Calculated properties

Compound	Space group	Case	Method	Result
Ba2SrPbSe4	No. 10	under biaxial strain of +1.5% in the (001) plane	GGA-PBEsol	lowest optical phonon at the zone centre (negative if imaginary) 37.44 cm⁻¹; mean electronic relative permittivity 6.869; long-wavelength refractive index (mean over directions) 2.621
HP-clinoenstatite magnesium metasilicate	-	under biaxial strain of -0.75% in the (001) plane	HSE	lowest optical phonon at the zone centre (negative if imaginary) 163.9 cm⁻¹
zinc cyanamide	No. 122	-	GGA-PBEsol	lowest optical phonon at the zone centre (negative if imaginary) 56.09 cm⁻¹; mean electronic relative permittivity 3.704; long-wavelength refractive index (mean over directions) 1.925; birefringence (extraordinary less ordinary index) 0.482
Hf2C	P-3m1	on the lattice of Ta2C	r²SCAN	lowest optical phonon at the zone centre (negative if imaginary) 158.9 cm⁻¹
BaPtSn2	No. 166	-	GAM	lowest optical phonon at the zone centre (negative if imaginary) 48.23 cm⁻¹
AuGaSnS4	No. 82	-	PET-OMAD-S (machine-learned potential)	lowest optical phonon at the zone centre (negative if imaginary) 34.46 cm⁻¹
Ti3Pt4	No. 139	under uniaxial strain of -0.8% in the [100] direction	PET-MAD-S 1.6 (machine-learned potential)	lowest optical phonon at the zone centre (negative if imaginary) 57.04 cm⁻¹
Ti3AuN	No. 221	-	r²SCAN	lowest optical phonon at the zone centre (negative if imaginary) 135.0 cm⁻¹
TiNiGe	No. 62	under uniaxial strain of -2% in the [010] direction	MACE-MPA-0 (machine-learned potential)	lowest optical phonon at the zone centre (negative if imaginary) 88.02 cm⁻¹
SrCoO6I	No. 149	in the SrRhO6I lattice	GGA-PBEsol	lowest optical phonon at the zone centre (negative if imaginary) 112.0 cm⁻¹
ordered In1.5Ga0.5S1.5Se1.5	No. 146	under biaxial strain of -3% in the (0001) plane	r²SCAN	lowest optical phonon at the zone centre (negative if imaginary) 50.32 cm⁻¹
Au2HgSiS2Se2	No. 5	in the Ag2HgSiS2Se2 lattice	PET-OMat-S (machine-learned potential)	lowest optical phonon at the zone centre (negative if imaginary) 29.59 cm⁻¹